We ran CHGNet 0.3.0 (machine-learned potential) on Pt4MgGa5 (Cm) (+2% uniaxial strain along [001]) (remark: doubtful: it relaxed to a cell whose proportions differ from the given one's by over 8%) and found that its energy relative to the unstrained cell is 0.229 meV/atom and its uniaxial stress, positive in tension is 0.126 GPa.
We ran EAM (force field) on Ti3MoAl2 (P-3m1, #164) (uniaxial ε_[0001] = +1.5%, ε⊥ = 0) and found that its energy relative to the unstrained cell is 2.194 meV/atom and its uniaxial stress, positive in tension is 2.621 GPa.
We ran PET-OMat-S (machine-learned potential) on Cd3S2Te (Cm, #8) (biaxially strained by +1.5% in the (001) plane) and found that its energy relative to the unstrained cell is 3.312 meV/atom and its mean in-plane stress, positive in tension is 1.198 GPa.
When Ru2IrO6 (P-3m1, #164) (under biaxial strain of +1.6% in the (0001) plane, other dimensions fixed) is calculated with r2SCAN meta-GGA (remark: doubtful), the energy relative to the unstrained cell is 10.20 meV/atom.
We ran MACE-MPA-0 (machine-learned potential) on Ti7Bi (I4/mmm, #139) (biaxially strained by +3% in the (110) plane) and found that its energy relative to the unstrained cell is 21.69 meV/atom and its mean in-plane stress, positive in tension is 6.098 GPa.
We ran MACE-MPA-0 (machine-learned potential) on hcp nickel (P63/mmc, #194) (biaxially strained by -1% in the (10-10) plane) and found that its energy relative to the unstrained cell is 2.386 meV/atom and its mean in-plane stress, positive in tension is -3.551 GPa.
We ran DFT (PBEsol) on Na4TeO5 (I4, #79) (biaxially strained by +1% in the (110) plane) and found that its energy relative to the unstrained cell is 0.765 meV/atom and its mean in-plane stress, positive in tension is 0.921 GPa.
We ran MACE-MPA-0 (machine-learned potential) on WNiP (P-62m, #189) (-3.6% strain applied along the [0001] axis) and found that its energy relative to the unstrained cell is 6.306 meV/atom and its uniaxial stress, positive in tension is -4.498 GPa.
When BaCaAl4O8 (Pm) (-1.5% biaxial strain in the (100) plane) is calculated with rigid-ion Morse (force field), the energy relative to the unstrained cell is 4.124 meV/atom and the mean in-plane stress, positive in tension is -4.093 GPa.
We ran DFT (PBEsol) on Sr2CuO2I (R-3m) (-1.6% biaxial strain in the (0001) plane) and found that its energy relative to the unstrained cell is 4.170 meV/atom and its mean in-plane stress, positive in tension is -1.677 GPa.
We ran OFR2 on B2 MnPd (Pm-3m, #221) (biaxially strained by -1.2% in the (001) plane) (remark: not the ground state; doubtful) and found that its energy relative to the unstrained cell is -4.056 meV/atom.
We ran Stillinger-Weber (force field) on CdZn5SSe5 (P3m1) (-1.6% uniaxial strain along [11-20]) and found that its energy relative to the unstrained cell is 1.501 meV/atom and its uniaxial stress, positive in tension is -1.272 GPa.